First-principles data

transition-state theory on HSE06-D3(BJ)//r²SCAN+rVV10 predicts that the reaction O-WF5* + MeNH2 → O-WF4(NHMe)* + HF (co-reactant's ligand exchange; following O-H* + WF6 → O-WF5* + HF; the grafted W is bonded to one O of the surface) on α-cristobalite SiO2(101) with a single-silanol density of 4.9 nm⁻² (1.63 nm² supercell) (remark: r2SCAN+rVV10 missed its lab check on barriers; a higher saddle may lie on the way) has a log_10 r for barrier crossing from the gas phase (r in s⁻¹ per unoccupied site, p = 1 Torr, T = 100 °C) of 0.6, a log_10 r for barrier crossing from the gas phase (r in s⁻¹ per unoccupied site, p = 1 Torr, T = 200 °C) of 0.7, a log_10 r for barrier crossing from the gas phase (r in s⁻¹ per unoccupied site, p = 1 Torr, T = 300 °C) of 0.8, a log_10 r for barrier crossing from the gas phase (r in s⁻¹ per unoccupied site, p = 1 Torr, T = 400 °C) of 0.8, a lg(k/s⁻¹) for passage over the barrier from the adsorbed state at 100 °C of 2.7 and a lg(k/s⁻¹) for passage over the barrier from the adsorbed state at 200 °C of 5.2.